First-principles data

r2SCAN-D4//ωB97X-D3(BJ) predicts that gaseous NF3 (name: nitrogen trifluoride) (remark: this method's mean absolute error is over its lab check's limit) has a vertical ionisation energy (VIE) of 13.14 eV. r2SCAN on r2SCAN+rVV10 geometries gives a freestanding ZrO2 membrane with (001) faces and 6 cation layers, derived from the tetragonal P42/nmc polymorph (planes indexed in a 3.6 × 3.6 × 5.2 Å lattice, strained by +1.5% along both in-plane axes, bare surfaces) (remark: not checked against measurements; it may have no barrier to the lower form; only metastable) an E_surf (mean of both faces, relative to the equally strained crystal) of 1.35 J/m2, a ΔE vs. unstrained bulk m-phase (P21/c) of 474.3 meV per cation and a magnitude of the vacuum potential step across the slab of 0.00 eV. r2SCAN-D4/SMD//B3LYP-D4 with 12 explicit outer waters gives the ionization of C3H6NO3⁻ to its conjugate base C3H5NO3²⁻ and H⁺ in aqueous solution (ligand, in any protonation state: L-serinate) (remark: the method's mean absolute error on like measurements is 2.0 log units) an ionisation constant pKa at 25 °C of 12.6. scalar-relativistic LDA predicts that the carbon–rhodium neutral-atom pair in isolation (collision: head-on, energy: CM frame, electronic state: lowest found) (remark: not checked against measurements) has a r_min(E = 1 eV) of 1.186 Å, a r_min(E = 3 eV) of 1.158 Å, a r_min(E = 10 eV) of 1.084 Å, a r_min(E = 30 eV) of 0.963 Å, a r_min(E = 100 eV) of 0.787 Å and a r_min(E = 300 eV) of 0.607 Å. ωB97M-V//ωB97X-D3(BJ) predicts that the vapor-phase ligand metathesis of Zn(C2H5)2 with AlH3 giving ZnH(C2H5) and AlH2(C2H5) (remark: not checked against measurements) has a ΔH of reaction at 298 K of -21.4 kJ/mol, a Gibbs free energy of the products relative to the reactants at 100 °C and 1 bar of -29.0 kJ/mol, a Gibbs free energy of the products relative to the reactants at 200 °C and 1 bar of -31.6 kJ/mol, a Gibbs free energy of the products relative to the reactants at 300 °C and 1 bar of -34.4 kJ/mol and a Gibbs free energy of the products relative to the reactants at 400 °C and 1 bar of -37.3 kJ/mol. DFT-LDA predicts that La-doped rutile TiO2 with 2 La replacing Ti and 1 O vacancy per 8 formula units (lowest-energy ordering identified, epitaxial (110) film strained biaxially by 0%, P1, parent rutile axes with a ≤ b) (remark: the same calculation in PBEsol on the r2SCAN+rVV10 structure missed its lab check; the rutile cell is partly reconstructed; for one orientation of the dopants) has a high-frequency dielectric constant along a of 5.01, an optical dielectric constant along the b axis of 5.13 and a high-frequency dielectric constant along c of 5.51. LAK on r2SCAN geometries gives an O atom (bonded to 2 In and 1 Ga; 3.04 Å from the defect) at an O vacancy holding one H (charge -1; as H on metal; the missing O was bonded to 2 In and 2 Zn; nearest metals Zn at 2.0 Å, In at 2.3 Å, In at 2.4 Å, Ga at 2.5 Å and Zn at 2.6 Å) in amorphous 3:1:1 indium-gallium-zinc oxide (remark: such values missed their lab check; a learned potential made the glass; it may ionize in a larger cell; metals trap two of the electrons, and in HSE06 such forms are almost never as stable as charge +1) a C_Q (e²qQ/h) of ¹⁷O of 3.05 MHz. HSE06 ΔSCF on r2SCAN+rVV10 geometries predicts that a surface C atom (bonded to 4 Si, and to Ru of the adsorbate; 0.6 Å below the adsorbate-free surface's top heavy atom) beside reacted RuO4 (split into ORu (on C and Si) and 3 × OH (with H from the slab, on Si)) on H-terminated 4H-SiC(0001) (one H per surface Si) (coverage 1.02 × 10¹⁴ cm⁻²) (remark: its lab check passed, but had no case like this; other products may be lower) has a C 1s binding energy (referenced to the vacuum level of the adsorbate-free surface, calibrated to one measured line) of 288.32 eV and a C 1s binding energy shift relative to the substrate peak of 0.29 eV. B2GP-PLYP-D3(BJ)//ωB97X-D3(BJ) gives the gas-phase dissociative ionization e⁻ + ZrCl4(py) → ZrCl3(py) + Cl⁺ + 2 e⁻ (py: pyridine) (remark: not checked against measurements) a thermochemical threshold at 0 K of 17.64 eV. ωB97M-V//ωB97X-D3(BJ) predicts that the unimolecular gas-phase decomposition of Ba(OH) to Ba + OH (remark: not checked against measurements) has a bond dissociation energy (BDE) at 0 K of 4.39 eV. HISS + transition-state theory with r2SCAN prefactors predicts that a-In-Ga-O (In:Ga = 1:5) containing an H_i defect (S7 (180-atom structural model)) (remark: a learned potential made the glass; the activation energy is too high, to judge by measurements) has a base-10 logarithm of the defect diffusivity in cm²/s at 100 °C in the +1 charge state of -21.3, a base-10 logarithm of the defect diffusivity in cm²/s at 200 °C in the +1 charge state of -16.9, a base-10 logarithm of the defect diffusivity in cm²/s at 300 °C in the +1 charge state of -14.1 and a base-10 logarithm of the defect diffusivity in cm²/s at 400 °C in the +1 charge state of -12.1. ωB97M-V/SMD//B3LYP-D4 gives the aqueous cleavage of the Si-N bond of Si(NH2)3-NHSi(OH)3 (a cluster model of silicon nitride) by HF with H3O⁺ (3 further explicit waters, etchant at 1 mol/L, its parts already together, an alternative to the lowest path found, associative path) (remark: this method missed its lab check; ωB97M-V's Si-N barriers are far below those from measured etch rates) a ΔG‡ at 25 °C (maximum rise in G from the reactants or any prior minimum) of 96.2 kJ/mol.